Simulation summary

B1 InN was studied in WC, where its density of states at the Fermi level equals 0.016 states/eV per atom. Li7VSn (Cmmm, orthorhombic) was studied in DFT (PBE), where its lattice parameter along the a axis equals 9.154 angstrom, its b lattice parameter equals 14.46 angstrom and its c-axis lattice parameter equals 4.836 angstrom. Within DFT (PBEsol), ZrPt3Si4 (Pm, monoclinic) (+3% biaxial (001) strain at constant perpendicular cell length) is found to have a density of states within about 0.2 eV of the Fermi energy of 0.510 states/eV per atom, a ΔE vs. the undeformed cell of 25.70 meV/atom and an average in-plane normal stress (+ tensile, − compressive) of 7.778 GPa. Within DFT (PBEsol), AgInCu (Imm2) is found to have a ΔEf of 0.03 eV/atom. AlTaO4 (P-4m2) was studied in DFT (LDA) (remark: doubtful: it includes the strain energy of another functional's geometry), where its ΔEf equals -3.11 eV/atom. Within hybrid DFT (HSE06), ZnSe (same cell size and shape as MnSe) is found to have a calculated smallest direct gap of 2.077 eV. In experiments on unstrained ZnSe (zincblende, F-43m), the band gap is 2.67 eV. Within AM05, Rb12IClBr10 (C2/m, monoclinic) (under an applied pressure of 3 GPa) is found to have a conduction-band effective mass of 0.31 m_0. TiGeSiO6 (P2, monoclinic) (uniaxial strain ∥ [010]: -2%) was studied in DFT (r2SCAN), where its ΔE vs. the undeformed cell equals 1.308 meV/atom and its applied uniaxial stress (σ > 0 for tension) equals -1.234 GPa.